Simulation summary

When a Ga atom (bonded to 5 O; 3.86 Å from the defect) at an O vacancy holding two H (charge 0; as two H on metals; the missing O was bonded to 3 Ga; nearest metals Ga at 1.9 Å, Ga at 1.9 Å, Ga at 2.1 Å, Ga at 3.1 Å and Ga at 3.6 Å) in amorphous indium gallium oxide with an atomic In:Ga ratio of 1:5 is calculated with r2SCAN (remark: such values missed their lab check; a learned potential made the glass), the ⁷¹Ga quadrupole coupling constant (C_Q) is -16.5 MHz and the electric-field-gradient (EFG) asymmetry η is 0.39. We ran HSE06 on r2SCAN geometries on a Ga atom (neighbours O at 1.84, 1.84 and 1.87 Å; H at 1.60 Å; nearest metal Zn at 2.97 Å; 1.6 Å from the defect) at an O vacancy holding one H (charge +1; as H on metal; the missing O was bonded to 3 Ga; nearest metals Ga at 1.9 Å, Ga at 2.0 Å, Ga at 2.3 Å, Ga at 3.4 Å and Ga at 3.4 Å) in amorphous gallium zinc oxide with an atomic Ga:Zn ratio of 5:1 (remark: such values missed their lab check; a learned potential made the glass) and found that its ⁷¹Ga quadrupole coupling constant (C_Q) is 23.2 MHz and its electric-field-gradient (EFG) asymmetry η is 0.58. We ran LAK on r2SCAN geometries on a Ga atom (bonded to 4 O; to 5 O without the defect; 3.70 Å from the defect) at an O vacancy holding one H (charge -1; as H on metal; the missing O was bonded to 3 Ga; nearest metals Ga at 1.5 Å, Ga at 2.1 Å, Ga at 2.4 Å, Ga at 3.7 Å and Ga at 3.8 Å) in amorphous 1:4:1 indium-gallium-zinc oxide (remark: such values missed their lab check; a learned potential made the glass; metals trap two of the electrons, and in HSE06 such forms are almost never as stable as charge +1; the sign means little, as η is near 1) and found that its ⁷¹Ga quadrupole coupling constant (C_Q) is 18.7 MHz.